Calculated properties

α-cristobalite SiO₂(101) slab bearing 4.9 single silanols (≡Si-OH) per square nanometer of surface, band of the antisymmetric C-H stretch of CH3 bonded to N (the lower in wavenumber of 2 such; 7 modes per cell) at the reacting site after the step Mg-O-H* + Hf(NMe2)4 → Mg-O-Hf(NMe2)3* + HNMe2 (earlier: MgCp2 binds at O-H and loses Cp as CpH, then H2O replaces the grafted group's Cp with OH, releasing CpH), supercell cross-section 1.6 nm² by PBEsol (remark: not checked against measurements; the product may have lower forms) -> infrared intensity I⊥ (per cell, field perpendicular to the surface plane) 58 km/mol
β-Si₃N₄(0001) covered with NH₂ (6.0 nm⁻²) and NH (6.0 nm⁻²), band of the rock of NH2 bonded to Si (mixed with the bend of CH bonded to two C and Ru; 2 modes per cell) at the reacting site after the step N-H* + RuCp2 → N-Ru(C5H5)* + CpH, supercell cross-section 1.5 nm² by r2SCAN+rVV10 (remark: not checked against measurements; the product may have lower forms) -> infrared intensity I⊥ (per cell, field perpendicular to the surface plane) 43 km/mol
clean, 2×1-reconstructed (001) face of silicon, band of the Ge-Si stretch of SiH3 bonded to Ge (one mode per cell) at the reacting site after the step SiH4(g) → SiH3* + H* (at neighbouring atoms of two dimers in one row (bare Si and bare Ge)), supercell cross-section 2.4 nm² by rev-vdW-DF2 (remark: not checked against measurements; the product may have lower forms) -> infrared intensity I⊥ (per cell, field perpendicular to the surface plane) 0.0 km/mol